Computed values

Crystal & Case & Functional & Remark & Result \\
\hline
B diffusion into the Ru(10-10) surface & B coverage 1.4 × 10¹⁴ cm⁻², on-surface → subsurface (to 2.15 Å depth), lowest-energy site for each & rev-vdW-DF2 + harmonic transition-state theory & not checked against measurements & log10 k (k in s⁻¹) at 200 °C -3.0; log10 k (k in s⁻¹) at 300 °C -0.2; log10 k (k in s⁻¹) at 400 °C 1.7 \\
outward O diffusion at NiAl(100) (Al-terminated) & absorbed O (up to 2.15 Å deep) to adsorbed, each in its lowest-energy site, 1.5 atoms/nm² & RPBE + harmonic transition-state theory on rescaled rev-vdW-DF2 geometries and vibrations & not checked against measurements; run without spin, though it may be magnetic & log10 k (k in s⁻¹) at 200 °C 6.6; log10 k (k in s⁻¹) at 300 °C 7.7; log10 k (k in s⁻¹) at 400 °C 8.5 \\
a-Al2SiO5 & reaction Al-O + NH3 → Al-NH2 + H-O of one molecule with one Al-O bond, for one representative 1.8 Å Al–O bond, attacked Al coordinated by 4 O, leaving O by 3 Al, at 123° and 127° to the breaking bond & transition-state theory on r²SCAN+rVV10 & not checked against measurements; a learned potential made the glass; other bonds change too; the search is unsure in glasses with a metal; includes the molecule's move from another atom, where it may react more easily; the attacked bond doesn't fully break; no tunnelling or back reaction & intrinsic rate constant at 400 °C with the molecule in place at the bond (log10 of the value in s⁻¹) 7.7; intrinsic rate constant at 900 °C with the molecule in place at the bond (log10 of the value in s⁻¹) 10.2 \\
F out-diffusion at the Si/Ti-terminated Ti5Si3(0001) surface & absorbed F (up to 2.15 Å deep) to adsorbed, each in its lowest-energy site, 2.1 atoms/nm² & RPBE + harmonic transition-state theory on rescaled rev-vdW-DF2 geometries and vibrations & not checked against measurements; not fully relaxed & log10 k (k in s⁻¹) at 200 °C 8.7; log10 k (k in s⁻¹) at 300 °C 9.3; log10 k (k in s⁻¹) at 400 °C 9.8 \\
inward diffusion of F at the Rh(110) surface & 1.6 F atoms/nm², from its most stable site on the surface to that up to 2.15 Å deep & r²SCAN+rVV10 + harmonic transition-state theory on rescaled rev-vdW-DF2 geometries and vibrations & not checked against measurements; the saddle leads to a state with a displaced host atom & log10 k (k in s⁻¹) at 200 °C -37.6; log10 k (k in s⁻¹) at 300 °C -28.9; log10 k (k in s⁻¹) at 400 °C -22.7 \\
P in-diffusion at the Si-terminated (021) surface of C49-TiSi2 & axes a < c < b, 1.2 P atoms/nm², from its most stable site on the surface to that up to 2.37 Å deep & r²SCAN+rVV10 + harmonic transition-state theory on rescaled rev-vdW-DF2 geometries and vibrations & not checked against measurements; the real surface would probably be partly covered by its own adatoms; the saddle leads to a state with a displaced host atom & log10 k (k in s⁻¹) at 200 °C -30.5; log10 k (k in s⁻¹) at 300 °C -23.1; log10 k (k in s⁻¹) at 400 °C -17.9 \\
amorphous TiSi2O6 & reaction Ti-O + NH3 → Ti-NH2 + H-O of one molecule with one Ti-O bond, at one 1.82 Å bond picked for a low transition state, with the attacked Ti bonded to 4 O, and the leaving O to 2 Ti at an angle of 131° to the bond & transition-state theory on r²SCAN+rVV10 & not checked against measurements; a learned potential made the glass; other bonds change too; may be several orders of magnitude too high; the search is unsure in glasses with a metal; a higher saddle may lie on the way; no tunnelling or back reaction & intrinsic rate constant at 25 °C with the molecule in place at the bond (log10 of the value in s⁻¹) -1.5; log10 of the rate in s⁻¹, normalized per bond, at the equilibrium gas loading for 1 bar and 25 °C -1.5 \\
inward diffusion of B at the Al-terminated Al3Ti(110) surface & 1.4 B atoms/nm², from its most stable site up to 2.15 Å deep to that 2.15 to 5 Å deep & BEEF-vdW + harmonic transition-state theory on rescaled rev-vdW-DF2 geometries and vibrations & not checked against measurements & log10 k (k in s⁻¹) at 200 °C -1.7; log10 k (k in s⁻¹) at 300 °C 0.9; log10 k (k in s⁻¹) at 400 °C 2.7 \\